First-principles data

Crystal  Space group  Method  Result
Pb2Ti3O8  C2/m, no. 12  r²SCAN  electronic permittivity 5.72
KIrS2  R-3m, no. 166  r²SCAN  electronic permittivity 7.84; lowest optical vibration at Γ 110 cm⁻¹; highest vibration at Γ, with the longitudinal shift 347 cm⁻¹; lowest polar vibration 110 cm⁻¹; static birefringence 0.58
LuPO4  P6222  r²SCAN  electronic permittivity 2.82; lowest optical vibration at Γ 35 cm⁻¹; highest vibration at Γ, with the longitudinal shift 1181 cm⁻¹
CaTa2O6  P-31m  HSE  electronic permittivity 3.70; lowest optical vibration at Γ 23 cm⁻¹; highest vibration at Γ, with the longitudinal shift 778 cm⁻¹; static birefringence 1.91; lowest polar vibration 174 cm⁻¹
La2MgZrO6  R-3, no. 148  r²SCAN  electronic permittivity 4.44; lowest optical vibration at Γ -41 cm⁻¹; highest vibration at Γ, with the longitudinal shift 704 cm⁻¹
claudetite (As2O3)  P21/c  HSE06+D3  electronic permittivity 3.63; lowest optical vibration at Γ 30 cm⁻¹; highest vibration at Γ, with the longitudinal shift 896 cm⁻¹; birefringence within the layers 0.112
Tc7CuSi13  Cc  r²SCAN  electronic permittivity 26.97; lowest optical vibration at Γ 88 cm⁻¹; highest vibration at Γ, with the longitudinal shift 520 cm⁻¹
Na2ZrSe3  C2/m, no. 12  r²SCAN  electronic permittivity 6.60
sodium cuprate(III) (NaCuO2)  C2/m, no. 12  r²SCAN  electronic permittivity 5.08; lowest optical vibration 158 cm⁻¹; highest vibration at Γ, with the longitudinal shift 709 cm⁻¹; frequency of Na in step with its own copies 203 cm⁻¹
RbInW2O8  P-3m1, no. 164  HSE  electronic permittivity 2.61; lowest optical vibration at Γ 39 cm⁻¹; highest vibration at Γ, with the longitudinal shift 1037 cm⁻¹
KSb2(PO4)(SO4)2  P-1, no. 2  r²SCAN  electronic permittivity 3.02; lowest optical vibration 40 cm⁻¹; highest vibration at Γ, with the longitudinal shift 1285 cm⁻¹; polar coupling factor 1/ε∞ − 1/ε0 0.261
CsNbWO6  Cc, no. 9  r²SCAN  electronic permittivity 4.65; lowest optical vibration at Γ 39 cm⁻¹; highest vibration at Γ, with the longitudinal shift 963 cm⁻¹; mean frequency of the polar vibrations 91 cm⁻¹
LiCuO2  P41212  r²SCAN  electronic permittivity 11.24
LiHgB3O6  P21/c  r²SCAN  electronic permittivity 2.94; lowest optical vibration at Γ 28 cm⁻¹; highest vibration at Γ, with the longitudinal shift 1569 cm⁻¹
sodium tellurate (Na2TeO4)  Pbam, no. 55  GGA-PBEsol  electronic permittivity 3.30; lowest optical vibration at Γ 78 cm⁻¹; highest vibration at Γ, with the longitudinal shift 780 cm⁻¹; static birefringence 1.77; lowest polar vibration 86 cm⁻¹
calcium zirconium borate (CaZr(BO3)2)  R-3, no. 148  r²SCAN  electronic permittivity 3.29; lowest optical vibration at Γ 157 cm⁻¹; highest vibration at Γ, with the longitudinal shift 1392 cm⁻¹
barium hexafluorogermanate (BaGeF6)  R-3m, no. 166  r²SCAN  electronic permittivity 2.25; lowest optical vibration at Γ -24 cm⁻¹; highest vibration at Γ, with the longitudinal shift 648 cm⁻¹; static birefringence 0.060
scandium oxyhydroxide (ScO(OH))  Pmn2_1, no. 31  r²SCAN  electronic permittivity 3.82; lowest optical vibration at Γ 164 cm⁻¹; highest vibration at Γ, with the longitudinal shift 3216 cm⁻¹; mean frequency of the polar vibrations 323 cm⁻¹